Calculated properties

formula & space group & theory & result \\
\hline
RuNi$_{2}$U & P4/mmm, no. 123 & r2SCAN meta-GGA & field gradient Vzz (Ni) -5.27 ×10²¹ V/m²; field gradient's asymmetry (Ni) 0.13; quadrupole coupling size (Ni) 20.7 MHz; highest NQR line (Ni) 10.4 MHz; field gradient Vzz (Ru) -13.3 ×10²¹ V/m²; field gradient's asymmetry (Ru) 0.00 \\
Co$_{3}$NiSe$_{4}$ & P$\bar{4}$3m, no. 215 & r2SCAN meta-GGA & field gradient Vzz (Ni) -0.08 ×10²¹ V/m²; field gradient's asymmetry (Ni) 0.00; quadrupole coupling size (Ni) 0.297 MHz; highest NQR line (Ni) 0.149 MHz; field gradient Vzz (Co) 6.46 ×10²¹ V/m²; field gradient's asymmetry (Co) 0.21 \\
Al$_{3}$NiSc & P2$_{1}$/m, no. 11 & r2SCAN meta-GGA & field gradient Vzz (Sc) 3.08 ×10²¹ V/m²; field gradient's asymmetry (Sc) 0.08; quadrupole coupling size (Sc) 16.4 MHz; highest NQR line (Sc) 3.51 MHz; field gradient Vzz (Ni) 2.62 ×10²¹ V/m²; field gradient's asymmetry (Ni) 0.25 \\
SnGe$_{2}$Si & I$\bar{4}$2d, no. 122 & r2SCAN meta-GGA & field gradient Vzz (Sn) 1.35 ×10²¹ V/m²; field gradient's asymmetry (Sn) 0.00; field gradient Vzz (Ge) -2.42 ×10²¹ V/m²; field gradient's asymmetry (Ge) 0.64; quadrupole coupling size (Ge) 11.5 MHz; highest NQR line (Ge) 1.85 MHz \\
NbYbF$_{7}$ & P2$_{1}$/m, no. 11 & r2SCAN meta-GGA & field gradient Vzz (Nb) 4.12 ×10²¹ V/m²; field gradient's asymmetry (Nb) 0.16; quadrupole coupling size (Nb) 31.9 MHz; highest NQR line (Nb) 5.31 MHz \\
AuPt$_{3}$La$_{2}$Ge$_{4}$ & P$\bar{4}$m2, no. 115 & r2SCAN meta-GGA & field gradient Vzz (La) 2.04 ×10²¹ V/m²; field gradient's asymmetry (La) 0.81; quadrupole coupling size (La) 10.1 MHz; highest NQR line (La) 2.02 MHz \\
SnPb$_{2}$CaCl$_{8}$ & P2/m, no. 10 & r2SCAN+rVV10 & field gradient Vzz (Ca) 1.00 ×10²¹ V/m²; field gradient's asymmetry (Ca) 0.61; quadrupole coupling size (Ca) 0.990 MHz; highest NQR line (Ca) 0.204 MHz; field gradient Vzz (Pb) 4.94 ×10²¹ V/m²; field gradient's asymmetry (Pb) 0.99 \\
C$_{8}$H$_{6}$F$_{3}$IO$_{6}$S & P$\bar{1}$, no. 2 & r2SCAN+rVV10 & field gradient Vzz (S) -1.35 ×10²¹ V/m²; field gradient's asymmetry (S) 0.99; quadrupole coupling size (S) 2.26 MHz; highest NQR line (S) 1.30 MHz; field gradient Vzz (I) -139 ×10²¹ V/m²; field gradient's asymmetry (I) 0.70 \\
ULiF$_{5}$ & I4$_{1}$/a, no. 88 & r2SCAN+U & field gradient Vzz (Li) -0.095 ×10²¹ V/m²; field gradient's asymmetry (Li) 0.60; quadrupole coupling size (Li) 0.091 MHz; highest NQR line (Li) 0.048 MHz \\
Sc$_{4}$GeC$_{2}$Bi & P$\bar{6}$m2, no. 187 & r2SCAN meta-GGA & field gradient Vzz (Bi) -81.7 ×10²¹ V/m²; field gradient's asymmetry (Bi) 0.00; quadrupole coupling size (Bi) 834 MHz; highest NQR line (Bi) 139 MHz \\
VCa$_{6}$O$_{8}$ & I4/mmm, no. 139 & r2SCAN+U & field gradient Vzz (V) 10.1 ×10²¹ V/m²; field gradient's asymmetry (V) 0.28; quadrupole coupling size (V) 12.7 MHz; highest NQR line (V) 2.71 MHz \\
Cr$_{2}$Eu$_{5}$O$_{12}$ & C2/m, no. 12 & r2SCAN meta-GGA & field gradient Vzz (Cr) 1.02 ×10²¹ V/m²; field gradient's asymmetry (Cr) 0.39; quadrupole coupling size (Cr) 3.72 MHz; highest NQR line (Cr) 1.90 MHz \\
AgSbSCl2 & Cmcm & r2SCAN+rVV10 & field gradient Vzz (Ag) -13.8 ×10²¹ V/m²; field gradient's asymmetry (Ag) 0.26; field gradient Vzz (Sb) 19.4 ×10²¹ V/m²; field gradient's asymmetry (Sb) 0.76; quadrupole coupling size (Sb) 254 MHz; highest NQR line (Sb) 70.0 MHz \\
Zn$_{2}$SrSb$_{2}$ & P$\bar{3}$m1, no. 164 & r2SCAN+rVV10 & field gradient Vzz (Sr) -0.07 ×10²¹ V/m²; field gradient's asymmetry (Sr) 0.00; quadrupole coupling size (Sr) 0.486 MHz; highest NQR line (Sr) 0.081 MHz; field gradient Vzz (Zn) 1.16 ×10²¹ V/m²; field gradient's asymmetry (Zn) 0.00 \\
Au$_{5}$Ag$_{5}$Mg$_{2}$ & C2/m, no. 12 & r2SCAN meta-GGA & field gradient Vzz (Mg) 0.45 ×10²¹ V/m²; field gradient's asymmetry (Mg) 0.18; quadrupole coupling size (Mg) 2.16 MHz; highest NQR line (Mg) 0.643 MHz \\
NbO2I & Pnma & r2SCAN+rVV10 & field gradient Vzz (Nb) -14.1 ×10²¹ V/m²; field gradient's asymmetry (Nb) 0.93; quadrupole coupling size (Nb) 109 MHz; highest NQR line (Nb) 16.8 MHz; field gradient Vzz (I) -37.9 ×10²¹ V/m²; field gradient's asymmetry (I) 0.08 \\
HfCu$_{2}$Te$_{2}$S & C2/m, no. 12 & r2SCAN meta-GGA & field gradient Vzz (Hf) 11.3 ×10²¹ V/m²; field gradient's asymmetry (Hf) 0.04; quadrupole coupling size (Hf) 920 MHz; highest NQR line (Hf) 197 MHz; field gradient Vzz (S) 4.43 ×10²¹ V/m²; field gradient's asymmetry (S) 0.27 \\
In$_{2}$LaKBr$_{6}$ & R3, no. 146 & r2SCAN+rVV10 & field gradient Vzz (K) 1.35 ×10²¹ V/m²; field gradient's asymmetry (K) 0.00; quadrupole coupling size (K) 1.97 MHz; highest NQR line (K) 0.985 MHz; field gradient Vzz (La) 2.40 ×10²¹ V/m²; field gradient's asymmetry (La) 0.00 \\
PaCoBa$_{2}$O$_{6}$ & Fm$\bar{3}$m, no. 225 & r2SCAN+U & field gradient Vzz (Ba) 0.00 ×10²¹ V/m²; field gradient Vzz (Co) 0.00 ×10²¹ V/m²; field gradient Vzz (Pa) 0.00 ×10²¹ V/m²; field gradient Vzz (O) 5.10 ×10²¹ V/m²; field gradient's asymmetry (O) 0.00; quadrupole coupling size (O) 3.15 MHz \\
MgSr$_{2}$TeO$_{6}$ & C2/m, no. 12 & r2SCAN meta-GGA & field gradient Vzz (Sr) -1.96 ×10²¹ V/m²; field gradient's asymmetry (Sr) 0.47; quadrupole coupling size (Sr) 14.5 MHz; highest NQR line (Sr) 2.37 MHz; field gradient Vzz (Mg) 0.109 ×10²¹ V/m²; field gradient's asymmetry (Mg) 0.36 \\
Sn(CH$_{3}$)$_{2}$(SCN)$_{2}$ & Pmmn, no. 59 & r2SCAN+rVV10 & field gradient Vzz (S) 19.5 ×10²¹ V/m²; field gradient's asymmetry (S) 0.23; quadrupole coupling size (S) 32.8 MHz; highest NQR line (S) 16.5 MHz \\
Zn$_{7}$Pd$_{2}$Y$_{3}$ & R$\bar{3}$m, no. 166 & r2SCAN meta-GGA & field gradient Vzz (Pd) -1.17 ×10²¹ V/m²; field gradient's asymmetry (Pd) 0.00; quadrupole coupling size (Pd) 18.7 MHz; highest NQR line (Pd) 5.61 MHz \\
C$_{11}$H$_{13}$ON$_{4}$Cl & P1, no. 1 & r2SCAN+rVV10 & field gradient Vzz (O) 15.8 ×10²¹ V/m²; field gradient's asymmetry (O) 0.90; quadrupole coupling size (O) 9.81 MHz; highest NQR line (O) 2.64 MHz; field gradient Vzz (Cl) 34.4 ×10²¹ V/m²; field gradient's asymmetry (Cl) 0.10 \\
CdTlGeBr$_{5}$ & C2/c, no. 15 & r2SCAN+rVV10 & field gradient Vzz (Tl) 12.5 ×10²¹ V/m²; field gradient's asymmetry (Tl) 0.17; field gradient Vzz (Cd) -4.63 ×10²¹ V/m²; field gradient's asymmetry (Cd) 0.25; field gradient Vzz (Ge) -4.71 ×10²¹ V/m²; field gradient's asymmetry (Ge) 0.13 \\